First-principles data

At the Boltzmann equation in PET-OMat (on a structure that the potential relaxed and DFT didn't) level, AcCdPO in P4/nmm, tetragonal (temperature: 300) shows a directionally averaged lattice contribution to the thermal conductivity at 300 K (MLFF + BTE) of 5.10 W/(m K), a κ<sub>ph</sub> at 300 K along the most thermally conductive direction, from the BTE using a machine learning potential (MLP) of 6.80 W/(m K), a smallest eigenvalue of κ<sub>lat</sub> (ML potential, phonon BTE, T = 300 K) of 1.80 W/(m K), a max/min LTC anisotropy at 300 K (MLIP-BTE) of 3.80, a mean phonon thermal conductivity κ<sub>ph</sub> at 300 K for isotopically pure material (Boltzmann transport, machine-learned force field) of 5.20 W/(m K) and a MLIP-BTE average phonon linewidth normalized by frequency at 300 K of 2.2 %.
At the Boltzmann equation in PET-MAD, on a structure that the potential relaxed and DFT didn't level, LaBiS<sub>3</sub> in Pnma, orthorhombic (temperature: 300) shows a directionally averaged lattice contribution to the thermal conductivity at 300 K (MLFF + BTE) of 1.23 W/(m K), a κ<sub>ph</sub> at 300 K along the most thermally conductive direction, from the BTE using a machine learning potential (MLP) of 2.23 W/(m K), a smallest eigenvalue of κ<sub>lat</sub> (ML potential, phonon BTE, T = 300 K) of 0.59 W/(m K), a max/min LTC anisotropy at 300 K (MLIP-BTE) of 3.80, a mean phonon thermal conductivity κ<sub>ph</sub> at 300 K for isotopically pure material (Boltzmann transport, machine-learned force field) of 1.23 W/(m K) and a MLIP-BTE average phonon linewidth normalized by frequency at 300 K of 4.4 %.
According to Boltzmann equation in PET-MAD (on a structure that the potential relaxed and DFT didn't), NaSr<sub>2</sub>AuO<sub>4</sub> in P4/mmm, tetragonal (temperature: 300) has a directionally averaged lattice contribution to the thermal conductivity at 300 K (MLFF + BTE) of 4.10 W/(m K), a κ<sub>ph</sub> at 300 K along the most thermally conductive direction, from the BTE using a machine learning potential (MLP) of 4.30 W/(m K), a smallest eigenvalue of κ<sub>lat</sub> (ML potential, phonon BTE, T = 300 K) of 4.00 W/(m K), a max/min LTC anisotropy at 300 K (MLIP-BTE) of 1.07, a mean phonon thermal conductivity κ<sub>ph</sub> at 300 K for isotopically pure material (Boltzmann transport, machine-learned force field) of 4.10 W/(m K) and a MLIP-BTE average phonon linewidth normalized by frequency at 300 K of 4.0 %.
At the Boltzmann equation in PET-MAD, on a structure that the potential relaxed and DFT didn't level, NaCdSb in P6<sub>3</sub>mc, hexagonal (temperature: 300) shows a directionally averaged lattice contribution to the thermal conductivity at 300 K (MLFF + BTE) of 1.66 W/(m K), a κ<sub>ph</sub> at 300 K along the most thermally conductive direction, from the BTE using a machine learning potential (MLP) of 1.76 W/(m K), a smallest eigenvalue of κ<sub>lat</sub> (ML potential, phonon BTE, T = 300 K) of 1.61 W/(m K), a max/min LTC anisotropy at 300 K (MLIP-BTE) of 1.09, a mean phonon thermal conductivity κ<sub>ph</sub> at 300 K for isotopically pure material (Boltzmann transport, machine-learned force field) of 1.67 W/(m K) and a MLIP-BTE average phonon linewidth normalized by frequency at 300 K of 3.4 %.
At the Boltzmann equation in PET-OMAD (on a structure that the potential relaxed and DFT didn't) level, MgZrO3 in R3c (temperature: 300) shows a directionally averaged lattice contribution to the thermal conductivity at 300 K (MLFF + BTE) of 9.90 W/(m K), a κ<sub>ph</sub> at 300 K along the most thermally conductive direction, from the BTE using a machine learning potential (MLP) of 11.00 W/(m K), a smallest eigenvalue of κ<sub>lat</sub> (ML potential, phonon BTE, T = 300 K) of 9.30 W/(m K), a max/min LTC anisotropy at 300 K (MLIP-BTE) of 1.18, a mean phonon thermal conductivity κ<sub>ph</sub> at 300 K for isotopically pure material (Boltzmann transport, machine-learned force field) of 10.00 W/(m K) and a MLIP-BTE average phonon linewidth normalized by frequency at 300 K of 1.6 %.
According to Boltzmann equation in PET-MAD, on a structure that the potential relaxed and DFT didn't, AgRhC<sub>2</sub>O<sub>6</sub> in R-3, rhombohedral (temperature: 300) has a directionally averaged lattice contribution to the thermal conductivity at 300 K (MLFF + BTE) of 3.58 W/(m K), a κ<sub>ph</sub> at 300 K along the most thermally conductive direction, from the BTE using a machine learning potential (MLP) of 4.43 W/(m K), a smallest eigenvalue of κ<sub>lat</sub> (ML potential, phonon BTE, T = 300 K) of 1.89 W/(m K), a max/min LTC anisotropy at 300 K (MLIP-BTE) of 2.34, a mean phonon thermal conductivity κ<sub>ph</sub> at 300 K for isotopically pure material (Boltzmann transport, machine-learned force field) of 3.60 W/(m K) and a MLIP-BTE average phonon linewidth normalized by frequency at 300 K of 2.2 %.
At the Boltzmann equation in PET-MAD (on a structure that the potential relaxed and DFT didn't) level, LaSeF in P63/mmc (temperature: 300) shows a directionally averaged lattice contribution to the thermal conductivity at 300 K (MLFF + BTE) of 3.90 W/(m K), a κ<sub>ph</sub> at 300 K along the most thermally conductive direction, from the BTE using a machine learning potential (MLP) of 4.10 W/(m K), a smallest eigenvalue of κ<sub>lat</sub> (ML potential, phonon BTE, T = 300 K) of 3.40 W/(m K), a max/min LTC anisotropy at 300 K (MLIP-BTE) of 1.19, a mean phonon thermal conductivity κ<sub>ph</sub> at 300 K for isotopically pure material (Boltzmann transport, machine-learned force field) of 4.00 W/(m K) and a MLIP-BTE average phonon linewidth normalized by frequency at 300 K of 1.7 %.
At the Boltzmann equation in PET-MAD (on a structure that the potential relaxed and DFT didn't) level, Ti<sub>2</sub>IrAuSn<sub>2</sub> in P-4m2, tetragonal (temperature: 300) shows a directionally averaged lattice contribution to the thermal conductivity at 300 K (MLFF + BTE) of 8.90 W/(m K), a κ<sub>ph</sub> at 300 K along the most thermally conductive direction, from the BTE using a machine learning potential (MLP) of 9.10 W/(m K), a smallest eigenvalue of κ<sub>lat</sub> (ML potential, phonon BTE, T = 300 K) of 8.60 W/(m K), a max/min LTC anisotropy at 300 K (MLIP-BTE) of 1.06, a mean phonon thermal conductivity κ<sub>ph</sub> at 300 K for isotopically pure material (Boltzmann transport, machine-learned force field) of 9.10 W/(m K) and a MLIP-BTE average phonon linewidth normalized by frequency at 300 K of 0.8 %.
According to Boltzmann equation in PET-MAD, on a structure that the potential relaxed and DFT didn't, YZnPS in P6<sub>3</sub>mc, hexagonal (temperature: 300) has a directionally averaged lattice contribution to the thermal conductivity at 300 K (MLFF + BTE) of 7.09 W/(m K), a κ<sub>ph</sub> at 300 K along the most thermally conductive direction, from the BTE using a machine learning potential (MLP) of 7.47 W/(m K), a smallest eigenvalue of κ<sub>lat</sub> (ML potential, phonon BTE, T = 300 K) of 6.32 W/(m K), a max/min LTC anisotropy at 300 K (MLIP-BTE) of 1.18, a mean phonon thermal conductivity κ<sub>ph</sub> at 300 K for isotopically pure material (Boltzmann transport, machine-learned force field) of 7.18 W/(m K) and a MLIP-BTE average phonon linewidth normalized by frequency at 300 K of 2.0 %.
According to Boltzmann equation in PET-MAD, on a structure that the potential relaxed and DFT didn't, ordered Rb<sub>0.5</sub>K<sub>0.5</sub>Te in P6<sub>3</sub>/mmc, hexagonal (temperature: 300) has a directionally averaged lattice contribution to the thermal conductivity at 300 K (MLFF + BTE) of 0.71 W/(m K), a κ<sub>ph</sub> at 300 K along the most thermally conductive direction, from the BTE using a machine learning potential (MLP) of 0.79 W/(m K), a smallest eigenvalue of κ<sub>lat</sub> (ML potential, phonon BTE, T = 300 K) of 0.57 W/(m K), a max/min LTC anisotropy at 300 K (MLIP-BTE) of 1.37, a mean phonon thermal conductivity κ<sub>ph</sub> at 300 K for isotopically pure material (Boltzmann transport, machine-learned force field) of 0.72 W/(m K) and a MLIP-BTE average phonon linewidth normalized by frequency at 300 K of 5.3 %.
At the Boltzmann equation in PET-MAD, on a structure that the potential relaxed and DFT didn't level, AgIn<sub>2</sub>Se<sub>3</sub>I in Imm2, orthorhombic (temperature: 300) shows a directionally averaged lattice contribution to the thermal conductivity at 300 K (MLFF + BTE) of 0.84 W/(m K), a κ<sub>ph</sub> at 300 K along the most thermally conductive direction, from the BTE using a machine learning potential (MLP) of 0.92 W/(m K), a smallest eigenvalue of κ<sub>lat</sub> (ML potential, phonon BTE, T = 300 K) of 0.74 W/(m K), a max/min LTC anisotropy at 300 K (MLIP-BTE) of 1.25, a mean phonon thermal conductivity κ<sub>ph</sub> at 300 K for isotopically pure material (Boltzmann transport, machine-learned force field) of 0.84 W/(m K) and a MLIP-BTE average phonon linewidth normalized by frequency at 300 K of 5.9 %.
At the Boltzmann equation in PET-OMAD (on a structure that the potential relaxed and DFT didn't) level, magnesium germanium nitride (MgGeN<sub>2</sub>) in I-42d, tetragonal (temperature: 300) shows a directionally averaged lattice contribution to the thermal conductivity at 300 K (MLFF + BTE) of 59.30 W/(m K), a κ<sub>ph</sub> at 300 K along the most thermally conductive direction, from the BTE using a machine learning potential (MLP) of 59.50 W/(m K), a smallest eigenvalue of κ<sub>lat</sub> (ML potential, phonon BTE, T = 300 K) of 59.2 W/(m K), a max/min LTC anisotropy at 300 K (MLIP-BTE) of 1.01, a mean phonon thermal conductivity κ<sub>ph</sub> at 300 K for isotopically pure material (Boltzmann transport, machine-learned force field) of 65.60 W/(m K) and a MLIP-BTE average phonon linewidth normalized by frequency at 300 K of 0.4 %.
At the Boltzmann equation in PET-MAD, on a structure that the potential relaxed and DFT didn't level, strontium tellurite (SrTeO<sub>3</sub>) in Pnma, orthorhombic (temperature: 300) shows a directionally averaged lattice contribution to the thermal conductivity at 300 K (MLFF + BTE) of 3.54 W/(m K), a κ<sub>ph</sub> at 300 K along the most thermally conductive direction, from the BTE using a machine learning potential (MLP) of 4.26 W/(m K), a smallest eigenvalue of κ<sub>lat</sub> (ML potential, phonon BTE, T = 300 K) of 3.03 W/(m K), a max/min LTC anisotropy at 300 K (MLIP-BTE) of 1.40, a mean phonon thermal conductivity κ<sub>ph</sub> at 300 K for isotopically pure material (Boltzmann transport, machine-learned force field) of 3.56 W/(m K) and a MLIP-BTE average phonon linewidth normalized by frequency at 300 K of 3.0 %.
At the Boltzmann equation in PET-MAD, on a structure that the potential relaxed and DFT didn't level, yttrium orthovanadate (YVO<sub>4</sub>) in I4<sub>1</sub>/a, tetragonal (temperature: 300) shows a directionally averaged lattice contribution to the thermal conductivity at 300 K (MLFF + BTE) of 7.75 W/(m K), a κ<sub>ph</sub> at 300 K along the most thermally conductive direction, from the BTE using a machine learning potential (MLP) of 8.57 W/(m K), a smallest eigenvalue of κ<sub>lat</sub> (ML potential, phonon BTE, T = 300 K) of 6.10 W/(m K), a max/min LTC anisotropy at 300 K (MLIP-BTE) of 1.41, a mean phonon thermal conductivity κ<sub>ph</sub> at 300 K for isotopically pure material (Boltzmann transport, machine-learned force field) of 7.75 W/(m K) and a MLIP-BTE average phonon linewidth normalized by frequency at 300 K of 1.5 %. When YVO4 (I41/amd) is measured, the thermal conductivity is 9.5 W/(m K) (single crystal, along c, undoped, approximate literature average).
According to Boltzmann equation in PET-MAD, on a structure that the potential relaxed and DFT didn't, Li<sub>5</sub>PS<sub>4</sub>Br<sub>2</sub> in Pmn2<sub>1</sub>, orthorhombic (temperature: 300) has a directionally averaged lattice contribution to the thermal conductivity at 300 K (MLFF + BTE) of 2.14 W/(m K), a κ<sub>ph</sub> at 300 K along the most thermally conductive direction, from the BTE using a machine learning potential (MLP) of 2.45 W/(m K), a smallest eigenvalue of κ<sub>lat</sub> (ML potential, phonon BTE, T = 300 K) of 1.89 W/(m K), a max/min LTC anisotropy at 300 K (MLIP-BTE) of 1.30, a mean phonon thermal conductivity κ<sub>ph</sub> at 300 K for isotopically pure material (Boltzmann transport, machine-learned force field) of 2.16 W/(m K) and a MLIP-BTE average phonon linewidth normalized by frequency at 300 K of 2.6 %.
According to Boltzmann equation in PET-MAD, on a structure that the potential relaxed and DFT didn't, TiPN<sub>3</sub> in Cc, monoclinic (temperature: 300) has a directionally averaged lattice contribution to the thermal conductivity at 300 K (MLFF + BTE) of 9.33 W/(m K), a κ<sub>ph</sub> at 300 K along the most thermally conductive direction, from the BTE using a machine learning potential (MLP) of 11.72 W/(m K), a smallest eigenvalue of κ<sub>lat</sub> (ML potential, phonon BTE, T = 300 K) of 7.88 W/(m K), a max/min LTC anisotropy at 300 K (MLIP-BTE) of 1.49, a mean phonon thermal conductivity κ<sub>ph</sub> at 300 K for isotopically pure material (Boltzmann transport, machine-learned force field) of 9.35 W/(m K) and a MLIP-BTE average phonon linewidth normalized by frequency at 300 K of 1.6 %.